According to HSE06 (relaxed in HSE06), the fluorine-on-oxygen substitutional defect in amorphous indium-gallium-zinc oxide (In:Ga:Zn molar ratio of 2:1:2) (mean over sites) (remark: a learned potential made the glass; not checked against measurements; the sites that gave a value needn't be typical) has an O vacancy filling energy relative to ½F₂ (q = 0 empty, q = +1 filled, E_F at the CBM, negative if exothermic) of -4.42 eV.
At the DD-PBE0 level, F on O's site in amorphous In-Zn oxide (In:Zn = 1:1) (at an O site originally bonded to Zn at 1.87 Å, Zn at 1.95 Å, In at 2.03 Å) (remark: a learned potential made the glass; not checked against measurements; one site in one model) shows an O vacancy filling energy relative to ½F₂ (q = 0 empty, q = +1 filled, E_F at the CBM, negative if exothermic) of -3.55 eV and an O vacancy filling energy relative to ½F₂ (q = +2 empty, q = +1 filled, E_F at the CBM, negative if exothermic) of -4.33 eV.
At the HSE06 (relaxed in HSE06) level, the fluorine-on-oxygen substitutional defect in amorphous indium-gallium-zinc oxide (In:Ga:Zn molar ratio of 5:1:6) (at an O site originally bonded to Zn at 1.94 Å, Zn at 1.97 Å, Zn at 2.03 Å, In at 2.10 Å) (remark: a learned potential made the glass; not checked against measurements; one site in one model) shows an O vacancy filling energy relative to ½F₂ (q = 0 empty, q = +1 filled, E_F at the CBM, negative if exothermic) of -4.85 eV and an O vacancy filling energy relative to ½F₂ (q = +2 empty, q = +1 filled, E_F at the CBM, negative if exothermic) of -4.29 eV.
At the HSE06 hybrid DFT level, F on O's site in amorphous In-Zn oxide (In:Zn = 1:2) (at an O site originally bonded to Zn at 1.92 Å, Zn at 1.99 Å, Zn at 2.06 Å, In at 2.28 Å) (remark: a learned potential made the glass; not checked against measurements; one site in one model; includes a lasting rearrangement of the glass) shows an O vacancy filling energy relative to ½F₂ (q = 0 empty, q = +1 filled, E_F at the CBM, negative if exothermic) of -4.59 eV and an O vacancy filling energy relative to ½F₂ (q = +2 empty, q = +1 filled, E_F at the CBM, negative if exothermic) of -4.18 eV.
At the HSE06 hybrid DFT level, the N_O defect in amorphous Ga₂O₃ (at an O site originally bonded to Ga at 1.79 Å, Ga at 1.86 Å, Ga at 1.98 Å) (remark: a learned potential made the glass; not checked against measurements, and a related check on crystals missed; one site in one model) shows an O vacancy filling energy relative to ½N₂ (q = 0 empty, q = -1 filled, E_F at the CBM, negative if exothermic) of -0.16 eV and an O vacancy filling energy relative to ½N₂ (q = +2 empty, q = -1 filled, E_F at the CBM, negative if exothermic) of -2.85 eV.
According to HSE06 (relaxed in HSE06), Cl on O's site in amorphous In-Ga oxide (In:Ga = 3:1) (at an O site originally bonded to In at 2.06 Å, In at 2.07 Å, In at 2.10 Å) (remark: a learned potential made the glass; not checked against measurements; one site in one model) has an O vacancy filling energy relative to ½Cl₂ (q = +2 empty, q = +1 filled, E_F at the CBM, negative if exothermic) of -1.14 eV.
At the r2SCAN meta-GGA level, fluorine incorporated in place of oxygen in an amorphous InGaZnO₄ network quenched at 270 kelvin per picosecond (at an O site originally bonded to Zn at 1.89 Å, Zn at 1.95 Å, Zn at 2.10 Å, In at 2.17 Å) (remark: a learned potential made the glass; not checked against measurements; one site in one model) shows an O vacancy filling energy relative to ½F₂ (q = 0 empty, q = +1 filled, E_F at the CBM, negative if exothermic) of -4.22 eV and an O vacancy filling energy relative to ½F₂ (q = +2 empty, q = +1 filled, E_F at the CBM, negative if exothermic) of -4.43 eV.
At the HSE06 hybrid DFT level, the N_O defect in a-In-Zn-O (In/Zn = 1/3) (at an O site originally bonded to In at 2.08 Å, In at 2.11 Å, Zn at 2.15 Å, In at 2.35 Å) (remark: a learned potential made the glass; not checked against measurements, and a related check on crystals missed; one site in one model) shows an O vacancy filling energy relative to ½N₂ (q = 0 empty, q = -1 filled, E_F at the CBM, negative if exothermic) of 1.46 eV and an O vacancy filling energy relative to ½N₂ (q = +2 empty, q = -1 filled, E_F at the CBM, negative if exothermic) of 1.96 eV.
At the HSE06 hybrid DFT level, the Cl_O defect in a-Ga-Zn-O (Ga/Zn = 1/1) (at an O site originally bonded to Ga at 1.84 Å, Ga at 1.89 Å, Zn at 1.91 Å) (remark: a learned potential made the glass; not checked against measurements; one site in one model) shows an O vacancy filling energy relative to ½Cl₂ (q = 0 empty, q = +1 filled, E_F at the CBM, negative if exothermic) of -1.16 eV and an O vacancy filling energy relative to ½Cl₂ (q = +2 empty, q = +1 filled, E_F at the CBM, negative if exothermic) of -2.60 eV.
At the r2SCAN meta-GGA level, the chlorine-on-oxygen substitutional defect in amorphous indium-gallium-zinc oxide (In:Ga:Zn molar ratio of 1:2:1) (at an O site originally bonded to Ga at 1.85 Å, Zn at 1.94 Å, In at 2.27 Å) (remark: a learned potential made the glass; not checked against measurements; one site in one model) shows an O vacancy filling energy relative to ½Cl₂ (q = 0 empty, q = +1 filled, E_F at the CBM, negative if exothermic) of -2.63 eV and an O vacancy filling energy relative to ½Cl₂ (q = +2 empty, q = +1 filled, E_F at the CBM, negative if exothermic) of -3.37 eV.
At the HSE06 hybrid DFT level, the N_O defect in a-In-Ga-O (In/Ga = 1/2) (at an O site originally bonded to Ga at 1.84 Å, Ga at 1.88 Å, In at 2.17 Å) (remark: a learned potential made the glass; not checked against measurements, and a related check on crystals missed; one site in one model) shows an O vacancy filling energy relative to ½N₂ (q = 0 empty, q = -1 filled, E_F at the CBM, negative if exothermic) of -0.41 eV and an O vacancy filling energy relative to ½N₂ (q = +2 empty, q = -1 filled, E_F at the CBM, negative if exothermic) of 0.94 eV.
At the HSE06 hybrid DFT level, the nitrogen-on-oxygen substitutional defect in amorphous indium-gallium-zinc oxide (In:Ga:Zn molar ratio of 1:4:1) (at an O site originally bonded to Ga at 1.81 Å, Ga at 1.91 Å, In at 2.12 Å) (remark: a learned potential made the glass; not checked against measurements, and a related check on crystals missed; one site in one model) shows an O vacancy filling energy relative to ½N₂ (q = 0 empty, q = -1 filled, E_F at the CBM, negative if exothermic) of -0.48 eV and an O vacancy filling energy relative to ½N₂ (q = +2 empty, q = -1 filled, E_F at the CBM, negative if exothermic) of 0.25 eV.